Calculated properties

At the PBE0-D3(BJ)/SMD//B3LYP-D4 with 12 explicit outer waters level, the aqueous equilibrium [Co(H2O)6]³⁺ + C2H8N2 ⇌ [Co(C2H8N2)(H2O)4]³⁺ + 2 H2O (ligand, in any protonation state: ethylenediamine) (remark: the same calculation in ωB97M-V/SMD missed its lab check; the method's mean absolute error on like measurements is 2.2 log units; a structure keeps a stray imaginary mode) shows a log stability constant (log₁₀ K) at 25 °C of 23.4. According to PBE0-D3(BJ)/SMD//B3LYP-D4 with no outer waters, the aqueous equilibrium [Mg(H2O)6]²⁺ + NH2OH ⇌ [Mg(NH2OH)(H2O)5]²⁺ + H2O (ligand, in any protonation state: hydroxylamine) (remark: the same calculation in ωB97M-V/SMD missed its lab check; the method's mean absolute error on like measurements is 8.8 log units) has a log stability constant (log₁₀ K) at 25 °C of -0.5. At the DLPNO-CCSD(T)/CBS//B3LYP-D4 plus ωB97M-V/SMD solvation with no outer waters level, the complexation equilibrium [Pb(H2O)6]²⁺ + HO2⁻ ⇌ [Pb(HO2)(H2O)4]⁺ + 2 H2O in water (ligand, in any protonation state: peroxide) (remark: the same calculation in ωB97M-V/SMD missed its lab check; the method's mean absolute error on like measurements is 9.5 log units) shows a log stability constant (log₁₀ K) at 25 °C of 13.8. According to PBE0-D3(BJ)/SMD//B3LYP-D4 with no outer waters, the aqueous-phase ligand exchange between [YF3(H2O)4] and F⁻ yielding [YF4(H2O)3]⁻ + H2O (remark: the same calculation in ωB97M-V/SMD missed its lab check; the method's mean absolute error on like measurements is 8.8 log units) has a log stability constant (log₁₀ K) at 25 °C of 11.3.